Simulation summary

Calculations on Si_V in alpha-copper(II) orthovanadate (1 in 4) with PBEsol+DMFT yield a largest paramagnetic-state d-shell local moment at long times of 0.865 μ_B and a largest instantaneous d-shell moment m_inst of 0.968 μ_B.
Calculations on tetragonal ordered PbSe0.8Te0.2 in #139 with BEEF-vdW yield a harmonic mean of the directional hole effective masses of 0.161 m_e.
Calculations on Ba8Mg in I4/mmm with OFR2 yield a near-Fermi-level density of states (DOS, window half-width ≈ 0.4 eV) of 1.484 states/eV per atom.
Calculations on orthorhombic AgAu3Cr2Pd2 in #69 with SevenNet-l3i5 (machine-learned potential) yield an E_f of 0.03 eV atom⁻¹.
Calculations on V substituting for As (site 3 of 4) in AsS2 in P21 (1 in 8) with r²SCAN+rVV10 yield a substitution energy E_sub of -1.44 eV.
Calculations on I_Se (site 1 of 2) in trigonal Pt2S2Se4Ti in #164 (1 in 16) with r²SCAN+D3(BJ) yield a near-Fermi-level density of states (DOS, window half-width ≈ 0.4 eV) of 0.410 states/eV per atom.
With r2SCAN meta-GGA, we obtain for Co_Mg⁰ in cubic CoMgRuTa in #216 (32-atom cell) a near-Fermi-level density of states (DOS, window half-width ≈ 0.4 eV) of 0.247 states/eV per atom, a spin polarization near the Fermi level of 36.28 %, a net spin magnetisation per cell of 3.208 μ_B and a maximum local spin moment of 2.025 μ_B.
Calculations on a (0 1 0)-oriented surface of monoclinic Cl4HgIn2Pb in #12 (10.8 Å film) with sX-LDA yield an E_vac − E_VBM of 5.45 eV.
With r2SCAN meta-GGA, we obtain for a (0 0 1)-oriented surface of orthorhombic AlNi4 in #74 (17.8 Å film) a specific surface energy of 2.27 J/m².
With r2SCAN meta-GGA, we obtain for Ti_i⁰ in monoclinic HfMgO7Ti2 in #5 (33-atom cell) (remark: doubtful: the cell isn't fully relaxed) a net spin magnetisation per cell of 4 μ_B and a maximum local spin moment of 1.093 μ_B.
With r2SCAN meta-GGA, we obtain for WAgCu in I4mm a length of lattice vector a of 2.729 Å, a c-axis length of 11.87 Å, a mass per unit volume of 13.35 g/cm^3, a mean distance to the closest neighbouring atom of 2.671 Å and a smallest interatomic separation of 2.643 Å.
Calculations on V_Cu⁰ in tetragonal AuCu2Mg in #123 (32-atom cell, from the pure elements) with r2SCAN meta-GGA yield a defect formation enthalpy ΔH_f of 0.46 eV.
Calculations on monoclinic AsBiNi2PSb in #4 with r2SCAN meta-GGA yield a mean atomic volume of 18.0 Å³ per atom.
Calculations on FeCoB in Ima2 with r2SCAN meta-GGA yield a mass per unit volume of 7.851 g/cm^3, a mean distance to the closest neighbouring atom of 2.127 Å, a length of lattice vector a of 4.169 Å, a cell length b of 5.049 Å, a c-axis length of 5.047 Å and an average bond length from Fe to its 15 closest atoms of 2.477 Å.
With HSE06 hybrid DFT, we obtain for V_Sn⁰ (site 1 of 3) in monoclinic C3Si4Sn3 in #8 (30-atom cell) (remark: doubtful: a label or description may not fit the structure that was computed) a near-Fermi-level density of states (DOS, window half-width ≈ 0.4 eV) of 0.106 states/eV per atom.
Calculations on As_N (next to 3 Hf and 3 Sc) in monoclinic Hf2N4Sc3 in #12 (1 in 12) with DFT (PBEsol) yield a near-Fermi-level density of states (DOS, window half-width ≈ 0.4 eV) of 0.332 states/eV per atom.
With HSE03, we obtain for V_Pt⁰ (next to 2 Ag and 10 Pt) in hexagonal Ag3Pt13 in #187 (48-atom cell) a near-Fermi-level density of states (DOS, window half-width ≈ 0.4 eV) of 0.801 states/eV per atom.
Calculations on Zr4CN3 in P-3m1 with DFT-LDA yield a near-Fermi-level density of states (DOS, window half-width ≈ 0.2 eV) of 0.278 states/eV per atom.
With r²SCAN+SOC, we obtain for a (0 1 0)-oriented surface of orthorhombic InSb2Zr in #38 (7.9 Å film) an E_vac − E_F of 4.42 eV.
Calculations on Sn_i⁰ in rhombohedral HfO6SiSn2 in #146 (40-atom cell) with DFT-LDA yield a maximum local spin moment of 0.000 μ_B.
With r²SCAN+D3(BJ), we obtain for Mo substituting for Sn in pyrite-type SnO2 in Pa-3 (6.25% Mo) a net spin magnetisation per cell of 1.926 μ_B and a maximum local spin moment of 1.268 μ_B.
With optB88-vdW, we obtain for a neutral Pt-on-Si antisite (site 2 of 3) in La2ScPt3Si4 in P-4m2 (30-atom cell, from the pure elements) (remark: doubtful: it includes the strain energy of another functional's geometry) a defect formation enthalpy ΔH_f of 1.14 eV.
With DFT (PBEsol), we obtain for V_Ge⁰ in orthorhombic C3GeSi4 in #26 (32-atom cell, from the pure elements) a defect formation enthalpy ΔH_f of 2.67 eV.
Calculations on L12 Pt3Ag in Pm-3m with r2SCAN meta-GGA yield a near-Fermi-level density of states (DOS, window half-width ≈ 0.4 eV) of 0.809 states/eV per atom.